Within r²SCAN+rVV10, non-crystalline Sb25Se75 (remark: a learned potential made the glass) is found to have a mean coordination number of 2.39 and a formation energy E_f of -0.0689 eV atom⁻¹.
Within r²SCAN+rVV10, non-crystalline Se76In18Sb6 (remark: a learned potential made the glass) is found to have a mean coordination number of 2.96, an average distance between bonded atoms of 2.615 Å and a formation energy E_f of -0.231 eV atom⁻¹.